Simulation summary

r²SCAN on HSE06 geometries gives a barium–copper defect pair (Ba_Hf–Cu_i) in monoclinic HfO2 (space group P2_1/c) (charge +1, spin 1, about C1 symmetry, nucleus: O with 2 Hf at 2.01 to 2.05 Å, 1 O at 2.04 Å and 1 Ba at 2.44 Å, 3.82 Å from the atom with the most spin) an eQV_zz/h at the ¹⁷O nucleus of -6.26 MHz and a spin density integrated over the atom's Voronoi cell of 0.430 electrons.
r²SCAN on HSE06 geometries gives a gallium–vacancy defect pair (Ga_Al–V_O) in theta-Al2O3 (space group C2/m) (charge -1, spin 1/2, on the Al site with 4 O at a mean 1.77 Å and the O site with 3 Al at a mean 1.79 Å, about C1 symmetry, nucleus: O with 3 Al at 1.75 to 1.89 Å, 1.89 Å from the atom with the most spin) an eQV_zz/h at the ¹⁷O nucleus of 2.54 MHz and a spin density integrated over the atom's Voronoi cell of 0.055 electrons.
r²SCAN on HSE06 geometries predicts that an aluminum–nitrogen defect pair (Al_La–N_O) in hexagonal La2O3 (charge 0, spin 1/2, on the O site with 6 La at a mean 2.73 Å, about Cs symmetry, nucleus: O with 1 Al at 1.80 Å and 3 La at 2.55 to 2.66 Å, 3.2 Å from the atom with the most spin, mean of 2 alike) (remark: this charge is never the stable one) has an eQV_zz/h at the ¹⁷O nucleus of -1.41 MHz and a spin density integrated over the atom's Voronoi cell of 0.021 electrons.
r²SCAN on HSE06 geometries gives La on Hf's site next to interstitial H in HfZrO4 (space group Pc) (polar orthorhombic phase, Hf and Zr in alternate (001) planes, charge +1, spin 1/2, about C1 symmetry, nucleus: O with 1 O at 2.07 Å, 1 Hf at 2.09 Å, 1 Zr at 2.11 Å and 1 La at 2.31 Å, with the most spin) (remark: a lower, rearranged state exists) an eQV_zz/h at the ¹⁷O nucleus of -7.89 MHz and a spin density integrated over the atom's Voronoi cell of 0.483 electrons.
r²SCAN on HSE06 geometries gives a silicon vacancy in zircon-type HfSiO4 (charge +2, spin 2, about Cs symmetry, nucleus: O with 1 Si at 1.63 Å and 2 Hf at 2.13 to 2.32 Å, 2.2 Å from the atom with the most spin) (remark: a lower, rearranged state exists; the state is in doubt; the sign means little, as η is near 1) an eQV_zz/h at the ¹⁷O nucleus of 3.82 MHz.
r²SCAN on HSE06 geometries gives a fluorine–vacancy defect pair (F_O–V_Mg) in periclase (MgO) (charge +2, spin 3/2, about C2v symmetry, nucleus: O with 5 Mg at 2.13 to 2.25 Å, 2.96 Å from the atom with the most spin) (remark: HSE06, which gave the structure, may spread the hole too far) an eQV_zz/h at the ¹⁷O nucleus of -10.6 MHz and a spin density integrated over the atom's Voronoi cell of 0.620 electrons.
r²SCAN on HSE06 geometries gives a sulfur–zirconium defect pair (S_O–Zr_Si) in α-quartz SiO2 (charge -1, spin 1/2, about C1 symmetry, nucleus: O with 1 Si at 1.58 Å and 1 Zr at 1.99 Å, 1.99 Å from the atom with the most spin) an eQV_zz/h at the ¹⁷O nucleus of -2.28 MHz and a spin density integrated over the atom's Voronoi cell of 0.049 electrons.
r²SCAN on HSE06 geometries gives a nitrogen–zinc defect pair (N_O–Zn_Sn) in tetragonal rutile SnO2 (charge +2, spin 1/2, about C1 symmetry, nucleus: O with 1 N at 1.35 Å and 2 Sn at 2.14 to 2.30 Å, 1.35 Å from the atom with the most spin) an eQV_zz/h at the ¹⁷O nucleus of -11.1 MHz and a spin density integrated over the atom's Voronoi cell of 0.181 electrons.
r²SCAN on HSE06 geometries gives a calcium–lithium defect pair (Ca_Ga–Li_Ga) in beta-Ga2O3 (space group C2/m) (charge 0, spin 1/2, on the Ga site with 4 O at a mean 1.84 Å and the Ga site with 6 O at a mean 2.00 Å, about C1 symmetry, nucleus: O with 3 Ga at 1.84 to 1.94 Å, 2.57 Å from the atom with the most spin) an eQV_zz/h at the ¹⁷O nucleus of 6.90 MHz and a spin density integrated over the atom's Voronoi cell of 0.015 electrons.
r²SCAN on HSE06 geometries gives a lanthanum–vacancy defect pair (La_Zr–V_O) in baddeleyite (ZrO2) (charge -2, spin 1/2, on the O site with 3 Zr at a mean 2.09 Å, about C1 symmetry, nucleus: O with 4 Zr at 2.15 to 2.25 Å, 2.2 Å from the atom with the most spin) an eQV_zz/h at the ¹⁷O nucleus of 0.22 MHz and a spin density integrated over the atom's Voronoi cell of 0.052 electrons.
r²SCAN on HSE06 geometries predicts that a substitutional chromium impurity at the titanium site in anatase TiO2 (charge +1, spin 1/2, about Cs symmetry, nucleus: O with 2 Ti at 1.93 to 1.96 Å and 1 Cr at 1.98 Å, 1.98 Å from the atom with the most spin) has an eQV_zz/h at the ¹⁷O nucleus of -2.78 MHz and a spin density integrated over the atom's Voronoi cell of -0.014 electrons.
r²SCAN on HSE06 geometries predicts that a substitutional copper impurity at the germanium site in rutile GeO2 (charge +1, spin 2, about C2v symmetry, nucleus: O with 1 Cu at 1.98 Å and 2 Ge at 1.98 to 2.04 Å, 1.98 Å from the atom with the most spin, mean of 2 alike) (remark: not a gapped ground state in this method) has an eQV_zz/h at the ¹⁷O nucleus of -5.31 MHz and a spin density integrated over the atom's Voronoi cell of 0.736 electrons.
r²SCAN on HSE06 geometries predicts that a substitutional iridium impurity at the titanium site in tetragonal SrTiO3 (charge 0, spin 1/2, about C1 symmetry, nucleus: O with 1 Ir at 1.95 Å, 1 Ti at 2.00 Å and 3 Sr at 2.65 to 2.77 Å, 1.95 Å from the atom with the most spin) (remark: some of the distortion may be the host's own) has an eQV_zz/h at the ¹⁷O nucleus of -4.96 MHz and a spin density integrated over the atom's Voronoi cell of 0.102 electrons.
hybrid DFT (HSE06) predicts that a vacancy of O next to a vacancy of O in ZrSiO4 (space group I41/amd) (charge -1, spin 1/2, about C2 symmetry, nucleus: O with 1 Si at 1.62 Å and 2 Zr at 2.13 to 2.26 Å, 3.96 Å from the atom with the most spin, mean of 2 alike) (remark: this charge is never the stable one; the sign means little, as η is near 1) has an eQV_zz/h at the ¹⁷O nucleus of -2.73 MHz and a ηQ of 0.92.
r²SCAN on HSE06 geometries predicts that a tungsten–vacancy defect pair (W_In–V_In) in bixbyite In2O3 (charge +1, spin 1/2, on the In site with 6 O at a mean 2.18 Å and the In site with 6 O at a mean 2.19 Å, about C1 symmetry, nucleus: O with 4 In at 2.16 to 2.22 Å, 2.66 Å from the atom with the most spin) (remark: this charge is never the stable one; the sign means little, as η is near 1) has an eQV_zz/h at the ¹⁷O nucleus of -1.53 MHz.
r²SCAN on HSE06 geometries gives W on In's site next to a vacancy of Ga in InGaZnO4 (space group P2/m) (Ga and Zn ordered in rows, charge -1, spin 1/2, on the In site with 6 O at a mean 2.19 Å, about C1 symmetry, nucleus: O with 1 W at 2.00 Å, 1 Ga at 2.09 Å and 2 In at 2.27 to 2.31 Å, 2.0 Å from the atom with the most spin) (remark: sensitive to the k-mesh; the sign means little, as η is near 1) an eQV_zz/h at the ¹⁷O nucleus of 1.29 MHz.